film of Mo(110) on Ag2BaSnSe4(100) by r2SCAN+rVV10 => shortest nearest-neighbour distance across the interface 2.55 Å, interface dipole potential step ΔV -0.344 eV
film of Cu3Al(021) on Ba4Ta2O9(0001) by r2SCAN+rVV10 => shortest nearest-neighbour distance across the interface 3.16 Å, interface dipole potential step ΔV 1.28 eV
Cmcm ZrSi2(021) on I4/mmm Nd2O2Te(103) by r2SCAN+rVV10 => shortest nearest-neighbour distance across the interface 1.79 Å, interface dipole potential step ΔV 1.46 eV
film of WSi2(001) on Cu2MgSiSe4(010) by r2SCAN+rVV10 => shortest nearest-neighbour distance across the interface 2.28 Å, interface dipole potential step ΔV 0.325 eV